Calculated properties

Ni$_{5}$PtTe$_{12}$ [C2/m, No. 12] by r2SCAN+rVV10 -> avg. Bader charge (Ni) 0.08 e, avg. Bader charge (Pt) -0.47 e, avg. Bader charge (Te) 0.01 e
CrPd4Cu [P4/mmm] by DFT (r2SCAN) -> mean Bader atomic volume of chromium 10.7 Å3, mean Bader atomic volume of palladium 15.8 Å3, mean Bader atomic volume of copper 10.9 Å3
Ca$_{2}$MnPt$_{2}$ [Immm, No. 71] by DFT (r2SCAN) -> Drude plasma frequency 3.21 eV, root-mean-square Fermi velocity 4.21 ×10⁵ m/s, product of resistivity and mean free path 22.4 ×10⁻¹⁶ Ω m², plasma frequency along the direction where it is lowest 2.77 eV, largest principal plasma frequency 3.95 eV, best-axis ρλ 17.2 ×10⁻¹⁶ Ω m²
TlDyCdCl$_{6}$ [P$\bar{3}$1c, No. 163] by r2SCAN+rVV10 -> Cl quadrupolar coupling constant C$_{Q}$ (absolute value) 10.6 MHz, maximum chlorine nuclear quadrupole resonance (NQR) frequency 5.68 MHz
C13H14ClNO7S [P-1] by r2SCAN+rVV10 -> mean Bader atomic volume of carbon 8.8 Å3, mean Bader atomic volume of hydrogen 6.2 Å3, mean Bader atomic volume of oxygen 16.0 Å3, mean Bader atomic volume of nitrogen 15.8 Å3, mean Bader atomic volume of sulfur 5.5 Å3, mean Bader atomic volume of chlorine 31.1 Å3
Au$_{4}$InGaSn$_{2}$ [Imma, No. 74] by DFT (r2SCAN) -> interband ε$_{2}$ at 0.5 eV 80, interband ε$_{2}$ at 0.75 eV 32, interband ε$_{2}$ at 1 eV 22, interband ε$_{2}$ at 1.25 eV 23, interband ε$_{2}$ at 1.5 eV 23, interband ε$_{2}$ at 2 eV 21
ZrIr$_{2}$ [Fd$\bar{3}$m, No. 227] by DFT (r2SCAN) -> modulus of rigidity (G) 133 GPa, elastic modulus 341 GPa, Poisson ratio 0.29, density 15.7 g cm⁻³, inverse volume compressibility 266 GPa, A^U 0.19
Ba4Bi3MnO12 [Im-3m] by DFT (r2SCAN) -> largest on-site spin moment (sphere-integrated) 3.01 μB